NbRhIrIn [#119] by DFT-r2SCAN → interband ε2 (0.5 eV) 47, interband ε2 (0.75 eV) 33, interband ε2 (1 eV) 30, interband ε2 (1.25 eV) 27, interband ε2 (1.5 eV) 23, interband ε2 (2 eV) 25
FrRb2HgF6 [#14] by DFT-r2SCAN → electrons per atom (filled shells, Rb 4p) 6.0, band centre from the valence band top (filled shells, Rb 4p) -8.23 eV, electrons per atom (filled shells, Hg 5d) 9.5, band centre from the valence band top (filled shells, Hg 5d) -5.10 eV, electrons per atom (filled shells, F 2p) 5.7, band centre from the valence band top (filled shells, F 2p) -2.10 eV
fluorite-type strontium chloride [#225] by r2SCAN+rVV10 → computed least direct gap slope with log volume 0.58 eV, hydrostatic bulk modulus 39.8 GPa; vs measured: bulk modulus = 36.2 GPa
In4SnGeS8 [R3m] by r2SCAN+rVV10 → states at Fermi level with spin-orbit coupling 0.17 per eV per atom
SrMgAg [P-62m] by DFT-r2SCAN → formation energy -0.22 eV per atom
double perovskite Cs2BiCuBr6 by r2SCAN + spin-orbit coupling → valence spin splitting 0.00 meV, valence spin splitting coefficient α 0.00 eV Å, conduction spin splitting 0.00 meV, conduction spin splitting coefficient α 0.00 eV Å
CuNi3Se4 [#115] by DFT-r2SCAN → plasma frequency 3.22 eV, rms Fermi velocity 2.99 ×10⁵ m/s, resistivity times mean free path 15.2 ×10⁻¹⁶ Ω m², lowest plasma frequency 2.22 eV, highest plasma frequency 3.61 eV, resistivity times mean free path along best axis 12.3 ×10⁻¹⁶ Ω m²
Ag5Sb [#65] by DFT-r2SCAN → reflectance (450 nm) 58 %, reflectance (550 nm) 64 %, reflectance (633 nm) 63 %, reflectance (650 nm) 64 %
YScCu [Pnma] by DFT-r2SCAN → unscreened plasma energy of free electrons 1.99 eV, least unscreened plasma energy over polarisations 1.51 eV, lowest plasmon 6.71 eV, plasmonic quality −ε1/ε2 at 633 nm 0.13, sunlight absorbed by an opaque piece 46 %, daylight through a 10 nm film 32 %
Sc5Co2In4 [#55] by DFT-r2SCAN → shear modulus 52.5 GPa, Young's modulus 130 GPa, Poisson ratio 0.24, density 6.13 g/cm³, hydrostatic bulk modulus 82.4 GPa, universal anisotropy index 0.16
RhSbS3 [#62] by DFT-r2SCAN → gap slope with pressure -22.4 meV/GPa, computed gap slope with log volume 1.13 eV, computed least direct gap slope with log volume 1.42 eV, hydrostatic bulk modulus 50.5 GPa
Y2Ni2Au [#65] by DFT-r2SCAN → electrons per atom (filled shells, Y 4d) 2.2, band centre from the Fermi level (filled shells, Y 4d) -2.45 eV, electrons per atom (filled shells, Ni 3d) 8.9, band centre from the Fermi level (filled shells, Ni 3d) -1.89 eV, electrons per atom (filled shells, Au 5d) 9.6, band centre from the Fermi level (filled shells, Au 5d) -4.93 eV
RbTl2In3Cl6 [#12] by DFT-HSE06 → computed band gap 2.93 eV
Rb2MgCdCl6 [#166] by r2SCAN + spin-orbit coupling → valence spin splitting 0.00 meV, valence spin splitting coefficient α 0.00 eV Å, conduction spin splitting 0.00 meV, conduction spin splitting coefficient α 0.00 eV Å
Sr2Rh4ZnGa3 [#115] by DFT-r2SCAN → mean Bader charge (Sr) 1.40 e, mean Bader charge (Rh) -0.92 e, mean Bader charge (Zn) 0.19 e, mean Bader charge (Ga) 0.23 e
Ac2Mg6Si3 [#189] by DFT-r2SCAN → colour CIELAB (L*) 82, colour CIELAB (a*) -1, colour CIELAB (b*) 4, colour CIELAB (C*) 4
Li4CrSbO6 [#5] by r2SCAN+U → electron effective mass 0.88 electron masses
KHSO5·H2O [#15] by r2SCAN+rVV10 → gap slope with pressure -12.2 meV/GPa, computed gap slope with log volume 0.31 eV, computed least direct gap slope with log volume 0.13 eV, hydrostatic bulk modulus 25.2 GPa
HfNi12Zn2Ga [P4/mmm] by DFT-r2SCAN → bulk modulus 196 GPa
Eu2RhTiO6 [C2/m] by DFT-r2SCAN → magnetisation 1.28 T, spin polarisation at Fermi level 100 %
Zr2TcTl [#123] by DFT-r2SCAN → unscreened plasma energy of free electrons 3.00 eV, lowest plasmon 12.60 eV, sunlight absorbed by an opaque piece 43 %, daylight through a 10 nm film 14 %, width of hyperbolic range 0.00 eV, mean interband ε2 from 800 to 2500 nm 32
TmNbO4 (thulium niobate) [#15] by DFT-r2SCAN → field gradient Vzz (Nb) -9.71 ×10²¹ V/m², field gradient's asymmetry (Nb) 0.61, quadrupole coupling size (Nb) 75.2 MHz, highest NQR line (Nb) 12.1 MHz
TlHgCdCl5 [#15] by r2SCAN+rVV10 → mean Bader charge (Tl) 0.78 e, mean Bader charge (Hg) 0.90 e, mean Bader charge (Cd) 1.24 e, mean Bader charge (Cl) -0.58 e
U2Pu3O10 [#12] by r2SCAN+U → volume 13.4 Å³ per atom